First-principles data

We ran r2SCAN with HSE06 band edges on antisite S on the N sublattice in La₃ONS₂ (No. 12) (in the growth environment that most promotes this defect) (remark: further charges may be stable) and found that its formation energy in the +1 charge state with the Fermi level at the valence band maximum is -1.30 eV and its formation energy in the 0 charge state with the Fermi level at the valence band maximum is 1.58 eV.
We ran r2SCAN meta-GGA on Sr2Ag3AuIn4 (P-4m2) and found that its magnitude of e²qQ/h at the Au site is 36.7 MHz and its highest Au NQR frequency is 18.4 MHz.
We ran r2SCAN meta-GGA on the Ti 2p core level of Ti₃W (No. 225) (reference: titanium, in space group 194) and found that its final-state screening contribution to the chemical shift is 0.18 eV.
We ran r2SCAN meta-GGA on Zr₄O₅N₂ (No. 108) and found that its polaron mass for holes is 3.8 m₀.
We ran r2SCAN meta-GGA on Sr₂Co₂Ge₂C (No. 12) (remark: The state that began with all its spins parallel has moments of quite other sizes, and lies 8.1 meV per spin above this order in r2SCAN, which is far less than in the model. So its spins don't follow the model, and none of these values can be relied on) and found that its paramagnetic Curie temperature θp is -70 K.
We ran r2SCAN meta-GGA on the 197Au Mössbauer spectrum of Ca₂AuSn (No. 38) and found that its gold quadrupole splitting Δ is 4.04 mm/s, its Vzz(Au) is 38.1 ×10²¹ V/m² and its electric field gradient asymmetry η at the gold nucleus is 0.00.
When Sc₂Co₃Zn (No. 194) is calculated with r2SCAN + spin-orbit coupling, the orbital magnetic moment of scandium with spins along the a axis is -0.012 μB.
We ran r2SCAN meta-GGA on the 197Au Mössbauer spectrum of Ag₄AuF₅ (No. 71) and found that its gold quadrupole splitting Δ is 1.24 mm/s, its Vzz(Au) is 11.7 ×10²¹ V/m² and its electric field gradient asymmetry η at the gold nucleus is 0.15.
When EuGa2As2O7 (R32) is calculated with r2SCAN meta-GGA, the per-axis rms displacement of Eu atoms from equilibrium at 0 K is 0.038 Å, the per-axis rms displacement of Ga atoms from equilibrium at 0 K is 0.040 Å, the per-axis rms displacement of As atoms from equilibrium at 0 K is 0.041 Å and the per-axis rms displacement of O atoms from equilibrium at 0 K is 0.068 Å.
We ran r2SCAN with HSE06 band edges on vanadium at the Mg position in MgTi₂O₂(PO₄)₂ (No. 14) (in the growth environment that most promotes this defect) (remark: further charges may be stable) and found that its formation energy ΔEf with the Fermi level at the center of the bandgap is -1.05 eV.
We ran r2SCAN+rVV10 shifted to the HSE06 gap on C₃₆H₃₄O₄ (No. 2) and found that its refractive index n (λ = 589 nm) is 3.23 and its birefringence (λ = 589 nm) is 4.062.
We ran r2SCAN + spin-orbit coupling on RhPd₂Cu (No. 123) and found that its local orbital moment on Rh for spin quantisation along the c axis is 0.103 μB, its local orbital moment on Pd for spin quantisation along the c axis is 0.037 μB, its local orbital moment on Cu for spin quantisation along the c axis is 0.002 μB, its Rh orbital magnetic moment (spin quantization axis along [110]) is 0.101 μB, its Pd orbital magnetic moment (spin quantization axis along [110]) is 0.033 μB and its Cu orbital magnetic moment (spin quantization axis along [110]) is 0.002 μB.
When Rh₂VAl (No. 139) is calculated with r2SCAN + spin-orbit coupling, the local orbital moment on V for spin quantisation along the c axis is 0.012 μB.
We ran MS2 on elpasolite Cs₂AgInCl₆ and found that its calculated smallest direct gap is 1.41 eV.
We ran r2SCAN with HSE06 band edges on a vacancy on the O sublattice in monoclinic AlNbO₄ (No. 12) (lattice site 4i, frac. coords [0.14, 0, 0.03]) and found that its classical barrier ΔEb for non-radiative hole capture in the +1 charge state is 1.04 eV.
When hexagonal C(0001)/PbI₂(0001) [4H polytype] is calculated with r2SCAN+rVV10 with HSE06 band edges (remark: this method failed a lab check: a barrier's change between two metals on one substrate), the electron barrier height is 0.31 eV.